When rhombohedral sodium indate (R-3m) is calculated with r2SCAN+D4, the lowest ω$_{opt}$(Γ) (< 0 if imaginary) is 156.9 1/cm, the direction-averaged optical dielectric constant is 3.572, the n$_∞$ (orientational average) is 1.890 and the extraordinary minus ordinary refractive index is -0.214. When orthorhombic Nb$_5$Zr (Cmmm) (at 7.5 GPa) is calculated with r2SCAN meta-GGA, the density of states within about 0.2 eV of the Fermi energy is 1.429 states/eV per atom. We ran r2SCAN meta-GGA on tetragonal ZnPd$_2$Ti (I4/mmm) and found that its density of states within about 0.2 eV of the Fermi energy is 0.692 states/eV per atom, its average Fermi velocity is 1.618 10⁵ m/s, its intraband plasma frequency ω$_p$ (isotropic average) is 1.970 eV, its intraband plasma energy for polarisation parallel to the basal plane is 1.883 eV, its c-axis Drude plasma frequency is 2.134 eV and its ρ$_{0λ}$ averaged over transport directions is 47.91 10⁻¹⁶ Ω m². We ran HSE03 on tetragonal Cu$_2$Ti$_3$ (I4/mmm) (at 8 GPa) and found that its calculated band gap is 0.00 eV. We ran DSH on tetragonal lead(IV) oxide (I4/m) and found that its calculated band gap is 2.28 eV. Experiment gives PbO2 (β, P42/mnm) an optical gap of 1.7 eV. When LaRu2Si2N (I4/mmm) is calculated with DFT (PBEsol), the density of states within about 0.2 eV of the Fermi energy is 0.296 states/eV per atom, the Hill-averaged shear modulus G$_H$ is 64.97 GPa, the VRH-averaged elastic modulus E is 174.3 GPa, the C11 is 252.5 GPa, the C12 is 127.3 GPa and the C13 is 153.8 GPa. We ran PET-OMAD-S (machine-learned potential) on A15 IrV$_3$ and found that its lowest ω$_{opt}$(Γ) (< 0 if imaginary) is 130.7 1/cm. We ran r2SCAN meta-GGA on Ta2Nb2AsBi3 (Pmm2) and found that its E$_f$ is 0.17 eV atom⁻¹.